1. Co4PtNi8 (space group No. 12), (1 0 0) face, 11.7 Å film: HSE06 hybrid DFT (remark: doubtful: it includes the strain energy of another functional's geometry) surface formation energy 1.66 J/m2
2. CaNi2Ga2 (space group No. 139), (1 0 0) face, 4.1 Å film: DFT (PBEsol) work function φ 3.03 eV
3. Ca5Ag4Zn (space group No. 123), (1 0 1) face, 14.3 Å film: r2SCAN+rVV10 work function φ 3.29 eV
4. MgHg4STe4 (space group Imm2), neutral S vacancy, 50-atom cell, from the pure elements: SCAN+rVV10 (remark: doubtful: it includes the strain energy of another functional's geometry) E_f 1.68 eV
5. Lu2Te3 (space group R-3), Zr substituting for Lu (site 2 of 3), 1 in 12: HSE06 hybrid DFT (remark: doubtful) total magnetic moment per cell 0.500 μB, maximum spin magnetic moment on a single atom 0.279 μB
6. In6P2As3Sb (space group No. 5), neutral As vacancy defect (VAs) (site 2 of 3), 36-atom cell, from the pure elements: r2SCAN meta-GGA E_f 2.81 eV
7. LiTl2GaF6 (space group P-3m1), (11-20) surface, 8.8 Å film: r2SCAN+SOC (remark: doubtful: it includes the strain energy of another functional's geometry) surface formation energy 0.12 J/m2
8. Ti2Ag3 (space group P4/nmm): DFT (PBEsol) N(E) within ~0.2 eV of EF 0.516 states/eV per atom, spin polarization near the Fermi level 4.91 %, G_Hill 43.93 GPa, Young's modulus (Voigt–Reuss–Hill average) 118.8 GPa, elastic stiffness constant C11 152.6 GPa, elastic stiffness constant C12 139.6 GPa
9. Nb5Te4 (space group No. 87), substitutional Mo impurity at the Nb site (MoNb) (12-fold site), 1 in 15: HSE06 hybrid DFT (remark: doubtful: the cells may differ in a second way, such as a distortion that only some of them made, so their differences needn't come from the stated change) N(E) within ~0.4 eV of EF 0.266 states/eV per atom
10. In5Al3PSb7 (space group No. 6), neutral In vacancy defect (VIn) (site 5 of 5), 32-atom cell, from the pure elements: HSE06 hybrid DFT (remark: doubtful: it includes the strain energy of another functional's geometry) E_f 3.01 eV
11. RuSbP (space group No. 31), neutral Sb vacancy defect (VSb), 24-atom cell, from the pure elements: r2SCAN+rVV10 E_f 2.38 eV
12. Ge5Si2 (space group Imm2), neutral Ge vacancy (site 6 of 6), 28-atom cell, Ge-rich: PET-MAD-S 1.6 (machine-learned potential) E_f 2.81 eV